Computed values

formula, symmetry, system, functional, remark, Fermi-contact hyperfine coupling a for silicon-29 [MHz], axial spin-dipolar term b of the ²⁹Si A-tensor (A∥ = a_iso + 2b) [MHz]
Si (silicon), -, "copper on a lattice site, charge -2, spin 1/2, about Cs symmetry, nucleus: Si with 4 Si at 2.36 to 2.37 Å, 2.37 Å from the atom with the most spin, mean of 2 alike", DD-PBE0 on HSE06 geometries, the isotropic part lacks core polarization, -12.3, -2.49
beta-Si3N4, P63/m, "Ti on Si's site next to a vacancy of N, charge -2, spin 1/2, on the N site with 3 Si at a mean 1.74 Å, about Cs symmetry, nucleus: Si with 3 N at 1.78 to 1.81 Å, 2.57 Å from the atom with the most spin, mean of 2 alike", r2SCAN on HSE06 geometries, the isotropic part lacks core polarization, 78.2, -3.05
4H-SiC, P63mc, "C on Si's site next to interstitial H, 4H polytype, charge 0, spin 1/2, on the hexagonal site of Si, about Cs symmetry, nucleus: Si with 4 C at 1.88 to 2.00 Å, 3.19 Å from the atom with the most spin", DD-PBE0 on HSE06 geometries, the isotropic part lacks core polarization, -82.0, -6.31
sinoite (disilicon dinitride oxide), -, "complex formed by a silicon vacancy and an oxygen vacancy, charge -1, spin 1/2, about C1 symmetry, nucleus: Si with 3 N at 1.63 to 1.78 Å and 1 O at 1.67 Å, 4.45 Å from the atom with the most spin", r2SCAN on HSE06 geometries, the isotropic part lacks core polarization, -11.1, -1.49
low quartz (silicon dioxide), -, "silicon interstitial, charge +1, spin 1/2, about C1 symmetry, nucleus: Si with 2 O at 1.61 to 1.85 Å and 1 Si at 2.30 Å, part of the defect and with the most spin", r2SCAN on HSE06 geometries, the state is in doubt; the isotropic part lacks core polarization, -711, -74.2
zinc-blende SiGe, "F-43m, #216", "complex formed by hydrogen in an interstitial position and a boron atom occupying a germanium lattice site, an ordered alloy, charge -1, spin 1/2, about C3v symmetry, nucleus: Si with 1 H at 1.75 Å and 3 Ge at 2.37 Å, with the most spin", hybrid DFT (HSE06), this charge is never the stable one; probably depends on the cell's size; the isotropic part lacks core polarization, -169, -30.0